DFT results

We ran SevenNet-0 (machine-learned potential) on MgLiBN₂ [I4̄m2, tetragonal] and found that its ΔHf is -0.99 eV atom⁻¹.
We ran PET-MAD-S 1.6 (machine-learned potential) on a neutral Y interstitial in Y2Au2In [P4/mbm] (30-atom cell, from the pure elements) and found that its formation energy is 1.11 eV.
We ran DFT (PBEsol) on SnRh₂Mg₄Ge [P6̄m2, hexagonal] (remark: without LO-TO splitting) and found that its highest-frequency Γ mode without LO–TO splitting is 296 cm^-1.
We ran DFT (PBEsol) on Al₂Ga₂HgMgS₆Se₂ [P1, triclinic] and found that its directionally averaged hole effective mass (harmonic mean) is 0.471 m_0 and its enthalpy of mixing ΔH_mix from the P1 end members HgGaAlS₃Se and MgGaAlS₃Se is -0.186 meV per atom.
We ran r2SCAN+D3(BJ)-ATM on Pd substituting for Lu in LuVO4 [C2/c] (1 in 4) and found that its total magnetization of the cell is 1 μB and its highest spin moment of any atom is 0.584 μB.
When monoclinic As₂Te₃ is calculated with DFT-LDA, the theoretical maximum gap around the Fermi energy is 0.435 eV and the theoretical ε(lowest unoccupied) − ε(highest occupied) is 0.435 eV. Experiment gives it a band gap of 1.0 eV (monoclinic, 0 K).
We ran SevenNet-0 (machine-learned potential) on a Ga_Sb× center (site 2 of 2) in Ga₃PSb₂ [R3, rhombohedral] (24-atom cell, from the pure elements) and found that its formation energy is 0.67 eV.
When Bi₂GaIn₈ (001) [Immm, orthorhombic] (8.1 Å film) is calculated with r2SCAN meta-GGA, the theoretical energy gap is 0.00 eV.
When TaW5Mo [Fmm2] is calculated with HISS, the theoretical energy gap is 0.00 eV.
When A-type Y₂O₃ [P3̄m1, trigonal] is calculated with r2SCAN meta-GGA, the theoretical maximum gap around the Fermi energy is 4.689 eV and the theoretical ε(lowest unoccupied) − ε(highest occupied) is 4.689 eV. When Y2O3 (Ia-3) is measured, the band gap is 5.5 eV.
When an Arᵢ× center in Sn₃LaBa₄O₁₂ [Im3̄m, cubic] (40-atom cell) is calculated with DFT (PBEsol), the D(E) averaged from about 0.4 eV below to about 0.4 eV above EF is 0.536 states/eV per atom.
We ran DFT (PBEsol) on FeMnZrP₂ [I4̄m2, tetragonal] and found that its D(E) averaged from about 0.4 eV below to about 0.4 eV above EF is 0.661 states/eV per atom.